First-principles data

LAK on r²SCAN geometries gives an O atom (bonded to 2 In and 2 Zn; 2.81 Å from the defect) at an O vacancy holding two H (charge +2; as one H on metal and a hydroxyl; the missing O was bonded to 2 In and 2 Zn; nearest metals Zn at 1.8 Å, Zn at 2.3 Å, In at 2.5 Å, In at 2.6 Å and Zn at 2.8 Å) in amorphous In-Zn oxide (In:Zn = 1:3) (remark: such values missed their lab check; a learned potential made the glass; the sign means little, as η is near 1) a ¹⁷O C_Q of -3.22 MHz.
B2GP-PLYP-D3(BJ)//ωB97X-D3(BJ) predicts that the gas-phase dissociation MoO(NH2) → Mo(NH2) + O (remark: not checked against measurements; a structure keeps a stray imaginary mode) has an energy required to break the bond at T = 0 K of 6.76 eV.
CCSD(T)//ωB97X-D3(BJ) predicts that the gas-phase dissociative ionization e⁻ + ZrCl2Br2 → ZrClBr2 + Cl⁺ + 2 e⁻ (remark: not checked against measurements) has a thermodynamic threshold (T = 0 K) of 17.77 eV.
r²SCAN+rVV10//rev-vdW-DF2 predicts that the NiCl* + H* → Ni* + HCl* step on the Si-terminated (111) facet of NiSi2 (remark: the same calculation in rev-vdW-DF2 missed its lab check; the path may rise further; only an estimate, as no saddle converged; the top lies below the separated reactants or products) has a transition-state energy relative to the separately adsorbed reactants of 1.33 eV.
r2SCAN meta-GGA predicts that a Mn-on-Ti substitution (Mn_{Ti}) in rutile TiO2 (remark: this charge state isn't settled) has a Bader charge on Mn for defect charge state q = +3 of 2.16 e, a Bader charge on Mn for defect charge state q = 0 of 2.04 e, a Bader charge on Mn for defect charge state q = -1 of 1.89 e and a Bader charge on Mn for defect charge state q = -2 of 1.69 e.
HSE06 on r²SCAN geometries predicts that an O atom (neighbours Ga at 1.81 Å (which has 4 O), In at 2.18 Å (6 O), In at 2.20 Å (5 O); 2.52 Å from the defect) at an O vacancy (charge +2; the missing O was bonded to 3 In and 1 Ga; nearest metals In at 2.2 Å, Ga at 2.2 Å, In at 2.4 Å, In at 2.7 Å and Zn at 3.0 Å) in non-crystalline In–Ga–Zn oxide with [In]:[Ga]:[Zn] = 4:1:1 (remark: such values missed their lab check; a learned potential made the glass; includes a lasting rearrangement of the glass) has a ¹⁷O C_Q of 6.14 MHz and an EFG asymmetry parameter η of 0.29.
r2SCAN meta-GGA predicts that (111) cleavage through a layer of substitutional Nb on Al sites in Al (Fm-3m) (3.63 Nb per nm² or 1 per 4 primitive cells of the plane, neutral cell, cut between atomic planes 2.30 Å apart, with Nb on the relaxed surface after cleaving) has a Bader charge on Nb of -0.37 e, a minimum Nb-Al distance of 2.715 Å and a vertical position of Nb with respect to the outermost host atom (positive outward) of -0.28 Å.
RPBE//r²SCAN+rVV10 gives the etch step *TiF + *F → TiF2(g) (the Ti is an adatom, and takes F from the terrace) on Ti(0001) with 7.6 F per nm² on its terrace (1.19 nm² cell) (remark: not checked against measurements; its electronic state is in doubt; r2SCAN+rVV10's magnetism here may be an artefact) an ETS − E_products(ads) of 0.19 eV.
r²SCAN+rVV10 gives Si(110) terminated with 1 ML H (one per top Si atom) and carrying an extra 3.2 H/nm² (1.25 nm² cell) (remark: a rebuilt layer, which a real surface needn't reach) a mean net atomic charge (Bader) before modification, surface Si that gains 1 added H neighbors of 0.45 e, a mean net atomic charge (Bader) after modification, surface Si with 1 added H neighbors of 1.14 e, a mean interatomic distance, prior to modification, along the Si–Si back bonds that stay intact, for surface Si binding 1 added H of 2.349 Å and an average backbond length to Si after the modification for surface Si bound to 1 of the added H (intact backbonds only) of 2.342 Å.
PBEsol ΔSCF on r²SCAN+rVV10 geometries gives an O atom (bonded to H and C, and to Ti of the surface; donating an H bond to O) of intact adsorbed hexafluoroacetylacetone (enol) on clean (100) surface of TiN (coverage 0.86 per nm²) (remark: its lab check passed, but had no case like this; at best metastable, as a reacted form is lower) an O 1s binding energy (referenced to the Fermi level, calibrated to one measured line) of 533.39 eV.
LAK on r²SCAN geometries predicts that an O atom (bonded to 1 In, 1 Ga and 1 Zn; to 1 In, 1 Ga and 2 Zn without the defect; 3.66 Å from the defect) at an O vacancy (charge +2; the missing O was bonded to 1 Ga and 2 Zn; nearest metals Zn at 1.9 Å, Ga at 2.1 Å, Zn at 2.6 Å, Zn at 2.8 Å and Zn at 3.3 Å) in am-InGaZnO4 (remark: such values missed their lab check; a learned potential made the glass) has a ¹⁷O C_Q of 3.41 MHz.
r2SCAN meta-GGA gives sigma-9 (114)[1-10] symmetric tilt grain boundary in bcc Mo containing S (one solute atom per 0.84 nm²) (remark: this method missed its lab check) an energy change on moving the solute from a substitutional site in bulk Mo to the most stable segregation site of -2.85 eV.
rev-vdW-DF2 predicts that the SiClN(CH3)2 adsorbate on a Ni/Si-terminated NiSi(010) slab (bulk axes b < a < c) (remark: this method missed its lab check) has a ΔEf (references: CH4(g), NH3(g), SiH4(g), HCl(g), H2(g)) of -1.33 eV.
harmonic transition-state theory on rev-vdW-DF2 gives AlCl2F* dissociation to AlClF* + Cl* on the CoAl(110) surface exposing both Al and Co (remark: this method missed its lab check on barriers) a lg(k_fwd/s⁻¹) at 200 °C of 12.0, a lg(k_fwd/s⁻¹) at 300 °C of 12.1, a lg(k_fwd/s⁻¹) at 400 °C of 12.2, a 300 °C reverse rate constant per site at unit coverages, log10(k/s⁻¹) of 9.3 and a log10 of the probability of reaction per surface impingement from the gas at 300 °C of 0.0.
PBE0-D3(BJ)/SMD//B3LYP-D4 gives the aqueous cleavage of the Si-N bond of Si(CH3)2(NH2)-NHSiH3 (a cluster model of SiCN) by HF2⁻ (3 further explicit waters, etchant at 1 mol/L, an alternative to the lowest path found, associative path) (remark: this method missed its lab check; ωB97M-V's Si-N barriers are far below those from measured etch rates) an activation free energy at 25 °C (largest rise from the reactants or any earlier minimum) of 83.5 kJ mol⁻¹.
r²SCAN+rVV10 predicts that the reaction O-H* + Ru(EtCp)2 → O-Ru(EtCp)* + EtCpH (Ru(EtCp)2 = bis(ethylcyclopentadienyl)ruthenium) at a full inhibitor layer of butanethiol (bound by BuSH + OH* → C4H9S* + H2O; 3.3 per nm²) on amorphous HfO2 with 6.7 OH per nm² (1.19 nm² cell) (remark: not checked against measurements; one patch of a glass that a learned potential made; the separated products may be too high) has a ΔEr for non-interacting reactants going to non-interacting products of 1.05 eV.